DFT results

We ran r2SCAN on a Ti interstitial defect in cubic MgZn₃Se₄ (space group P4̄3m, cubic) (alloy with ordered site occupancies) (remark: the spin is unsure; a lower state may be missing) and found that its on-site magnetic moment of Ti in the +1 charge state, integrated over the PAW sphere is 1.99 Bohr magnetons.